Calculated properties

Calculations on NiPt3Ta(001) (C2/c) (slab thickness = 4.4 Å) with hybrid DFT (HSE06) yield a calculated bandgap energy of 0.00 eV.
Calculations on Ti6C2N(100) (P4_2/mnm) (slab thickness = 9.9 Å) with MS-PBEl (remark: doubtful: it includes the strain energy of another functional's geometry) yield a surface formation energy of 2.79 J m-2.
Calculations on Ga2PtLaGe (Fmm2) with SevenNet-l3i5 (machine-learned potential) yield an atomic volume of 20.4 A^3/atom.
With PBEsol+SOC, we obtain for VTi2O6 (P4_2/mnm) a maximum atom-resolved spin moment of 0.828 μ_B and a maximum absolute local orbital moment of 0.029 μ_B.
Calculations on ordered CoIn0.2Al0.8(110) (P4/mmm) (slab thickness = 4.0 Å) with PBEsol+SOC yield a magnetic moment of 0.42 μB per atom.
With HSEsol, we obtain for Ga3NP2(010) (Imm2) (slab thickness = 16.4 Å) an IP of 5.72 eV.
Calculations on a neutral O vacancy (next to 3 Mn) in Mn3ZnO7 (R-3) (calculated in a cell of 44 atoms) with DFT (r2SCAN) (remark: not the ground state) yield a total spin moment per cell of 38 μ_B and a maximum atom-resolved spin moment of 3.250 μ_B.
With GAM, we obtain for Pb on the Ru site (site 2 of 2) in 9R-RuBaO3 (R-3m) (1 out of 6) a DOS near EF (about ±0.4 eV) of 0.667 states/eV per atom.